First-principles data

Al_2/F-TiN(111) (full F layer on the next N sites), lowest-energy isomer identified, without surface reaction by RPBE (remark: the same calculation in r2SCAN+rVV10 missed its lab check; rests on an intact structure that is metastable against reacting with the surface; an idealized termination) → energy per atom relative to the bulk metal 2.21 eV, binding energy per atom against free atoms (positive if bound) 0.95 eV
Ta_4 adsorbed on pristine rutile TiO2(110), lowest-energy isomer identified, without surface reaction by rev-vdW-DF2 (remark: the same calculation in r2SCAN+rVV10 missed its lab check; rests on an intact structure that is metastable against reacting with the surface; depends on the slab's thickness) → energy per atom relative to the bulk metal 1.50 eV, binding energy per atom against free atoms (positive if bound) 6.75 eV, energy to split into adsorbed clusters of 2 and 2 atoms 1.06 eV
Pd_6 cluster on the clean distorted cubic TaN(100) surface, lowest-energy isomer identified, without surface reaction by r2SCAN+rVV10 (remark: this method missed its lab check; rests on an intact structure that is metastable against reacting with the surface; the slab's magnetism may be an artefact; this method wrongly makes the bulk metal magnetic; a cluster changed between flat and heaped in this method; a soft, vacancy-free slab, unlike the real crystal) → energy per atom relative to the bulk metal 0.43 eV
Pd_3 supported on Si(100)(2×1)-H, two H per dimer (one on each dimer atom), lowest-energy motif found, surface reactions not excluded by r2SCAN+rVV10 (remark: this method missed its lab check; an atom lies within the surface; it reacts with the surface, and a lower structure may well be missing; this method wrongly makes the bulk metal magnetic) → energy per atom relative to the bulk metal 0.35 eV